{"compound": "In2AlNAs2", "space_group": "P3m1", "method": "DFT (LDA)", "remark": "without LO-TO splitting", "highest optical phonon frequency at Γ [cm⁻¹]": 678}
{"compound": "titanium niobium oxide TiNbO4", "space_group": "I-4m2", "system": "-2% uniaxial strain parallel to [001]", "method": "DFT-HSE06", "largest atomic spin magnetic moment [Bohr magnetons]": 0.576}
{"compound": "calcium magnesium selenide Ca2MgSe3", "space_group": "P-3m1", "method": "DFT-PBEsol", "volume per atom [A^3/atom]": 23.6}
{"compound": "HfPtSe3Te", "space_group": "P3m1", "system": "-0.75% biaxial strain in the (0001) plane", "method": "HSEsol", "calculated minimum direct band gap [eV]": 1.324}
{"compound": "aluminum tin selenide Al2SnSe", "space_group": "I-42d", "system": "ε_biax = +3% in the (110) plane, all other strains zero", "method": "M08-SO", "calculated minimum direct band gap [eV]": 3.036}
{"compound": "yttrium indium nitride YInN2", "space_group": "P3m1", "method": "DFT-PBEsol", "remark": "without LO-TO splitting", "highest optical phonon frequency at Γ [cm⁻¹]": 524}
{"compound": "intermetallic ScCu4In", "space_group": "F-43m", "system": "+2.4% uniaxial strain parallel to [001]", "method": "r2SCAN+rVV10", "volume per atom [A^3/atom]": 14.3}
{"compound": "intermetallic HfMo5", "space_group": "P4/mmm", "method": "DFT-r2SCAN", "ρλ along the c-axis [10⁻¹⁶ Ω m²]": 12.80}
{"compound": "selenium(VI) oxide", "space_group": "P21/c", "method": "r2SCAN+D3(BJ)", "Se-site bond length averaged over the 2 nearest neighbours [Å]": 1.583}
{"compound": "Pd2Si", "space_group": "R-3m", "method": "DFT-PBEsol", "E_f [eV/atom]": -0.66, "experiment": "Pd2Si (P-62m): formation enthalpy -240 kJ/mol, or -0.828 eV/atom (298 K)"}
{"compound": "intermetallic HfIrCu4", "space_group": "F-43m", "method": "DFT-PBEsol", "softest optical mode frequency at q = 0 (negative if unstable) [cm⁻¹]": 109.0, "e-ph coupling constant": 0.343, "electronic MFP λ_e (T = 300 K) [nm]": 3.957}
{"compound": "intermetallic ScHfRuCu", "space_group": "F-43m", "method": "DFT-PBEsol", "volume per atom [A^3/atom]": 16.4}